1. InGa3P2Sb2 (R3m), +3% shear strain between [11-20] and [1-100]: r2SCAN meta-GGA mean distance to the nearest neighbour 2.486 Å, shortest distance from Sb to its first shell of neighbours 2.586 Å, longest distance from Sb to its first shell of neighbours 2.792 Å
2. C5Si3 (Pm): r2SCAN meta-GGA density 3.252 g/cm³, mean distance to the nearest neighbour 1.734 Å, lattice constant a 4.855 Å, lattice constant b 2.952 Å, lattice constant c 5.140 Å, β of the conventional cell 90.09 °